Sn₂GeS₆ [P3̄m1, No. 164]; HSE; calculated direct band gap 1.898 eV
La₆IrO₁₂ [R3̄, No. 148]; r²SCAN; maximum local spin moment 1.652 μ_B
MoSn₃S₇Te [P3m1, No. 156]; r2SCAN+rVV10 (remark: doubtful: two programs disagree under rev-vdW-DF2); c lattice constant 24.27 Å
Ti₃W₃CN₅ [P3m1, No. 156]; r2SCAN+rVV10; density of states N(E) averaged over approximately EF ± 0.4 eV 0.429 states/eV per atom
RbZnBi [P4/nmm, No. 129]; PET-MAD-S 1.6 (machine-learned potential); volume per atom 33.1 Å3/atom
InBSb2 [P3m1]; PET-OMat-S (machine-learned potential) (remark: without LO-TO splitting); maximum zone-center phonon frequency (no LO-TO splitting) 581 cm⁻¹
Pd₆AuCu₂Sn₃ [Pmmm, No. 47]; optB88-vdW; density of states N(E) averaged over approximately EF ± 0.4 eV 0.447 states/eV per atom
Mo₃Rh₂Cu₃ [R32, No. 155]; MACE-MPA-0 (machine-learned potential); volume per atom 14.3 Å3/atom
PtPd2NiGe4 [Pm]; RPA@r2SCAN; formation energy -0.38 eV atom⁻¹
Ni7Al [Fm-3m]; SevenNet-0 (machine-learned potential); longitudinal sound velocity vl (polycrystalline) 5.965 km s⁻¹; speed of sound (shear waves, polycrystal) 3.076 km s⁻¹; θD from the mean sound velocity 463.6 K
Fe₇Pt [I4/mmm, No. 139]; EAM (force field); elastic constant C44 128.1 GPa; ν (Hill average) 0.311; longitudinal sound velocity vl (polycrystalline) 5.536 km s⁻¹; speed of sound (shear waves, polycrystal) 2.901 km s⁻¹; θD from the mean sound velocity 427.3 K
Hf₄AuZnC₂ [P6̄m2, No. 187]; TM; formation energy -0.67 eV atom⁻¹